First-principles data

DFT (r2SCAN) gives Be diffusion by exchange with a vacancy in niobium nitride (P$\bar{6}$m2, #187) (substituting for N, as a complex with a vacant N site) a local magnetic moment on Be in the most stable configuration of 0 μ_B, a relaxation volume Ω$_{rel}$ of the lowest-energy state of 4.7 Å^3, a shortest Be–Nb interatomic distance in the most stable configuration of 2.25 Å and a shortest Be–N interatomic distance in the most stable configuration of 2.90 Å.
DFT (r2SCAN) gives Be on a lattice site in hafnium (P6$_3$/mmc, #194) a magnetic moment on the Be atom of 0 μ_B, a V$_{rel}$ of -11.4 Å^3 and a minimum Be-Hf distance of 3.04 Å.